Computed values

tetragonal Mg₂SnP₂ [P-4m2]; PW91; DOS near EF (about ±0.4 eV): 0.429 states/eV per atom
trigonal ordered CdSe₀.₅Te₀.₅(11-20) [P3m1], slab thickness = 11.0 Å; r2SCAN+D3(BJ); electron affinity χ: 3.9 eV
orthorhombic NiAl₂ [Immm]; PBE; unit cell dimension a: 3.163 angstrom; lattice constant b: 3.216 angstrom; lattice parameter c: 7.974 angstrom; ρ_calc: 4.614 g/cm³; average nearest-neighbor distance: 2.549 angstrom; shortest interatomic distance: 2.531 angstrom
InTe [Fm-3m], (001) surface, 15.4 Å film; PBEsol; DOS near EF (about ±0.2 eV): 0.448 states/eV per atom
SrAg2Hg [Cmcm]; PBE; formation enthalpy: -0.3 eV/atom
rhombohedral Fe₂Ni₃ [R-3m], neutral Fe-site vacancy, 35-atom supercell; PBE; average displacement of first-nearest-neighbor atoms away from the defect site: -0.033 angstrom; largest displacement of a host atom: 0.047 angstrom
rhombohedral Rb₂Cs₂PCl [R-3m], substitutional S on the Cl site, 1 of 4 replaced; PBEsol (remark: doubtful); total spin magnetic moment of the cell: 0.001 μ_B; largest atomic spin magnetic moment: 0.000 μ_B
orthorhombic ordered Hf₀.₅Ti₀.₅Si [Pmn2₁], substitutional As on the Si site (next to 3 Hf, 2 Si and 4 Ti), 1 of 16 replaced; PET-MAD-S 1.6 (machine-learned potential); substitution energy: 0.3 eV
orthorhombic Cr₂SiO₄ [Fdd2], substitutional B on the Si site, 1 of 4 replaced; PBE; total spin magnetic moment of the cell: 0.999 μ_B; largest atomic spin magnetic moment: 3.540 μ_B
CaF2-type NiSi₂(1 1 1), slab thickness = 6.2 Å; PBE; work function φ: 4.6 eV; vs experiment: NiSi2 (Fm-3m): work function = 5.03 eV
triclinic InAl₅As₆ [P1], substitutional Si on the Al site (site 4 of 5), 1 of 10 replaced; r²SCAN; unit cell dimension a: 4.074 angstrom; lattice constant b: 6.645 angstrom; lattice parameter c: 10.67 angstrom; doped-site bond distance d_avg, averaged over the 4 nearest neighbours: 2.431 angstrom; per-atom volume change ΔV/V0: -0.200 %
wurtzite InN [P63mc], (11-20) surface, 5.4 Å film; SevenNet-l3i5 (machine-learned potential); specific surface energy: 1.2 J/m²